ordered SnS0.6Te0.4 [C2/m] by AM05 → E_form -0.3 eV per atom
ordered ZnS0.25Se0.75 [Cm] by HSE06 → E_form -0.9 eV per atom
ordered Al0.75In0.25As [P-43m] by GLLB-SC → calculated Eg 2.4 eV
Ca3Pt4Zn [I4/mmm] by PBEsol → atomic volume 18 Å^3/atom
VCo3 [Pm-3m] by HSE06 → D(E) averaged from about 0.4 eV below to about 0.4 eV above EF 0.358 states/eV per atom
Pt4NbV3 [I4/mmm] by HSE06 → calculated Eg 0.0 eV
P2O2S [P-3m1] by r2SCAN → lowest optical phonon frequency at Γ (imaginary shown as negative) -97.76 cm-1
PtPdGe4 [P4/mmm] by PBEsol → atomic volume 18 Å^3/atom